Simulation summary

When Y3Se2S2 (C2/m, no. 12) is calculated with r2SCAN+rVV10, the volume is 25.2 Å³/atom.

When C5H13N3O4S (P-1, no. 2) is calculated with r2SCAN with spin–orbit coupling, the r2SCAN gap with the coupling is 3.42 eV.

When Mg54Ag17 (Immm) is calculated with r²SCAN, the nearest neighbours (Mg–Ag) is 2.62 Å.

When Fe(NH3)2PO4 (Pnma, no. 62) is calculated with r2SCAN+U, the calculated least direct gap is 3.03 eV.

We ran r²SCAN on Hf3VMn8 (Cm) and found that its states at Fermi level with spin-orbit coupling is 0.63 per eV per atom and its cohesive energy with spin-orbit coupling is 4.15 eV/atom.

We ran r2SCAN+U on Cs2MnP2O7 (Pnma, no. 62) and found that its electron mass (along c) is 0.48 m_e, its electron mass (along b) is 0.50 m_e and its electron mass (along a) is 0.51 m_e.

When NbPt6Sn (P4/mmm, no. 123) is calculated with r²SCAN (remark: metallic, and in good metals electrons carry most of the heat), the electronic thermal conductivity by Wiedemann Franz at 300 K is 11 W/(m K), the bulk over shear modulus is 3.36, the longitudinal sound speed is 4.27 km/s, the transverse sound speed is 1.97 km/s, the mean sound speed is 2.22 km/s, the Debye temperature is 262 K and the minimum lattice thermal conductivity is 0.72 W/(m K).

We ran r²SCAN on SrScMg4 (F-43m, no. 216) and found that its plasma frequency is 3.56 eV, its rms Fermi velocity is 4.35 ×10⁵ m/s and its resistivity times mean free path is 17.5 ×10⁻¹⁶ Ω m².

We ran r2SCAN+rVV10 on C5H10ClN3 (P2_12_12_1, no. 19) and found that its field gradient Vzz (Cl) is -2.30 ×10²¹ V/m², its field gradient's asymmetry (Cl) is 0.70, its quadrupole coupling size (Cl) is 4.54 MHz and its highest NQR line (Cl) is 2.45 MHz.

When HfTiAuN (Cmcm, no. 63) is calculated with r²SCAN, the states at Fermi level with spin-orbit coupling is 0.29 per eV per atom.

When CuNbO3 (P2_1/c, no. 14) is calculated with r²SCAN, the mean Bader basin volume (Cu) is 11.3 Å³, the mean Bader basin volume (Nb) is 9.2 Å³ and the mean Bader basin volume (O) is 11.6 Å³.

When SnGeTe3 (P-31m) is calculated with r2SCAN+rVV10, the field gradient Vzz (Te) is 35.4 ×10²¹ V/m² and the field gradient's asymmetry (Te) is 0.54.

When Tl3Ca2PaSe6 (C2/m, no. 12) is calculated with r2SCAN+rVV10, the formation energy is -1.44 eV/atom.

When HfPd6Zn (P4/mmm) is calculated with r²SCAN, the colour CIELAB (L*) is 81, the colour CIELAB (a*) is -2, the colour CIELAB (b*) is 1 and the colour CIELAB (C*) is 3.

We ran r²SCAN on Ba4MgIn3 (P4/mmm, no. 123) and found that its formation energy is -0.41 eV/atom.

When Sr3Rh4Ge4 (I-43m, no. 217) is calculated with r²SCAN, the states at the Fermi level per eV per atom of its element (Sr 4d) is 0.33, the states at the Fermi level per eV per atom of its element (Rh 4d) is 0.43, the states at the Fermi level per eV per atom of its element (Ge 4s) is 0.045 and the states at the Fermi level per eV per atom of its element (Ge 4p) is 0.33.